{"formula": "GdCuO2", "sg": "R-3m, #166", "case": "(11-20) face, 7.2 Å thin film", "xc": "GGA-PBEsol", "maximum local spin moment [μB]": 6.820}
{"formula": "SrPuO4", "sg": "R-3m, #166", "xc": "PBEsol+SOC", "maximum local spin moment [μB]": 2.171, "maximum magnitude of the site-projected orbital moment [μB]": 2.373}
{"formula": "RbMgCrBr6", "sg": "P312, #149", "case": "(11-20) face, 10.0 Å thin film", "xc": "r²SCAN", "maximum local spin moment [μB]": 2.962}
{"formula": "TaRuO4", "sg": "I41md, #109", "case": "(110) face, 7.2 Å thin film", "xc": "HSE", "maximum local spin moment [μB]": 0.705}
{"formula": "rutile GeO2", "case": "point defect Rh_Ge, 1-in-8 replacement", "xc": "r²SCAN+D3(BJ)-ATM", "remark": "doubtful: differences from other cells or methods may come from unequal k-meshes, smearings or other settings", "maximum local spin moment [μB]": 0.554}
{"formula": "Fe2Ga2S5", "sg": "P-3m1, #164", "case": "2D slab, layer number N = 1", "xc": "r²SCAN+rVV10", "remark": "not the ground state", "maximum local spin moment [μB]": 3.566}
{"formula": "scheelite-type EuVO4", "xc": "GGA-PBEsol", "maximum local spin moment [μB]": 6.065}
{"formula": "TbVO4", "sg": "I41/amd, #141", "case": "(100) face, 10.7 Å thin film", "xc": "r²SCAN", "maximum local spin moment [μB]": 5.841}
{"formula": "Li3TaO4", "sg": "P2/c, #13", "case": "point defect N_O (5-fold site), 1-in-16 replacement", "xc": "GGA-PBEsol", "maximum local spin moment [μB]": 0.464}
{"formula": "Ba2MnB2O6", "sg": "C2/m, #12", "case": "(010) face, 8.0 Å thin film", "xc": "GGA-PBEsol", "remark": "not the ground state", "maximum local spin moment [μB]": 4.230}
{"formula": "V2TaNbO8", "sg": "Immm, #71", "xc": "r²SCAN", "maximum local spin moment [μB]": 1.606}
{"formula": "Gd2O3", "case": "(0001)-oriented film, roughly 12 angstroms thick", "xc": "HSEsol", "maximum local spin moment [μB]": 6.854}
{"formula": "VB2F8", "sg": "C2/m, #12", "xc": "Hartree-Fock", "maximum local spin moment [μB]": 2.553}
{"formula": "AuCu3-type TbTl3", "xc": "GGA-PBEsol", "remark": "not the ground state", "maximum local spin moment [μB]": 5.802}
{"formula": "CaMnF6", "sg": "C2/m", "case": "(010) surface, 14.3 Å film", "xc": "TM", "maximum local spin moment [μB]": 2.669}
{"formula": "MnTa2F12", "sg": "P-1", "case": "sheet, 1 layer", "xc": "rVV10", "maximum local spin moment [μB]": 4.362}